Computed values

| Crystal | System | Theory | Remark | Result |
|---|---|---|---|---|
| α-FeSi2 on Si(110), with segregated Sc | - | DFT (r2SCAN) | - | interface energy 0.58 J/m² |
| In (101) on top of TaN (10−11) (ε-TaN type) | - | r2SCAN+rVV10 | - | work of separation 1.67 J/m²; work of adhesion (at most twice the metal's surface energy) 1.03 J/m²; contact angle 0 degrees; spacing 1.84 Å |
| R-3m Bi (0001) on top of Pnma MoO3 (100) | - | r2SCAN+rVV10 with HSE06 band edges | this method failed a lab check: a barrier's change between two metals on one substrate | electron barrier 0.29 eV; hole barrier 2.91 eV |
| Pbam Ti9Se2 (100)/Cmc21 Cs2S3 (110) stack | - | r2SCAN+rVV10 | this method failed a lab check: work of separation | work of separation 1.70 J/m² |
| Cmce LaOS (110)/P-62m CaAgP (0001) stack | - | r2SCAN+rVV10 | - | work of separation 1.54 J/m²; shortest distance across 2.15 Å; interface dipole 0.17 eV |
| NiGe in contact with InGaAs2 (110) | - | DFT (r2SCAN) | - | interface energy 0.99 J/m² |
| I-42d CuAlTe2 (110)/I-42d CuInSe2 (110), coincidence cell 3 | - | r2SCAN+rVV10 with dielectric-dependent hybrid r2SCAN band edges | this method missed its lab check | valence offset (film less substrate) 0.18 eV; conduction offset (film less substrate) 1.63 eV |
| VGe2 on Ge(110) | - | DFT (r2SCAN) | - | interface energy 0.91 J/m² |
| Ta2Si on GaN(10-10) | - | DFT (r2SCAN) | - | interface energy 1.78 J/m² |
| K interstitial at the abrupt Si(110)/SiO2 interface | 0.8×10¹⁴/cm² | DFT (r2SCAN) | another sort of site lies lower; a nearly equal site gives another shift; includes band bending; an idealized interface; this method failed its lab check | potential step from the dopant (rise of SiO2's bands against Si's) -1.61 eV |
| Pt (001) on top of Fe2P-type Pd2Si (11−21) | - | r2SCAN+rVV10 | this method failed its lab check | work of separation 3.95 J/m²; work of adhesion (at most twice the metal's surface energy) 3.95 J/m²; contact angle 55 degrees |
| Bi (0001) on top of orthorhombic perovskite-type LaInO3 (001) | - | r2SCAN+rVV10 | - | spacing 2.41 Å |
| Sc replacing Ga at the interface between InAs and the GaSb(001) substrate | 1.33×10¹⁴/cm² | hybrid DFT (HSE06) | - | energy relative to the main interface site (in place of Ga, in the interior of GaSb) 0.07 eV; energy relative to the main interface site (in place of Ga, in the fourth atomic layer of GaSb) 0.08 eV; energy relative to the main interface site (in place of Ga, in the second atomic layer of GaSb) 0.00 eV |
| Fm-3m LaSb (100)/Pmc21 InGaN2 (010) [wurtzite (10-10)] stack | - | r2SCAN+rVV10 | this method failed a lab check: work of separation | work of separation 1.29 J/m² |
| Ti5Si3 in contact with BeTe (001) | - | r2SCAN with HSE06 band edges | this method failed a lab check: a barrier's change between two contacts on one III–V crystal; this method failed a lab check: a barrier's change between two nitrides or other such compounds on Si or Ge | electron barrier 2.02 eV; hole barrier 0.39 eV |
| CuAl in contact with InP (110) | - | r2SCAN with HSE06 band edges | this method failed its lab check | electron barrier 0.24 eV; hole barrier 1.10 eV |
| Cmc21 Sr2Nb2O7(010) on Pnma YScO3(001) | - | r2SCAN+rVV10 | - | work of separation 1.35 J/m²; shortest distance across 2.36 Å; interface dipole -0.93 eV |
| La2Sn5 in contact with GaAs (001) | - | r2SCAN with HSE06 band edges | this method failed its lab check | electron barrier 0.40 eV; hole barrier 0.83 eV |
| P31c Si3N4 (10-10)/Pnna BiTaO4 (010) stack | - | r2SCAN+rVV10 | - | work of separation 2.46 J/m²; shortest distance across 1.60 Å; interface dipole 1.29 eV |
| Pnma PbBr2 (001)/Pnnm Bi2O2S (021) | - | r2SCAN+rVV10 with HSE06 band edges | - | valence offset (film less substrate) -0.78 eV |
| ZrO2 covered by crystalline TaTc, with 2 interfacial O atoms per nm² | - | r2SCAN with HSE06 band edges | a learned potential made the glass; doubtful | hole barrier 3.977 eV |
| Pm-3m ScPt3(100) on Fd-3m ZnGa2O4(100) | - | r2SCAN+rVV10 | - | shortest distance across 1.91 Å; interface dipole -1.61 eV |
| I4/m Nb5Se4 (100) on top of Pn-3m SiC2N4 (100) | - | r2SCAN+rVV10 with HSE06 band edges | this method failed a lab check: a barrier's change between two metals on one substrate | electron barrier 2.49 eV; hole barrier 3.08 eV |
| HfSi in contact with Ga2AsSb (110) | - | DFT (r2SCAN) | - | interface energy 1.14 J/m² |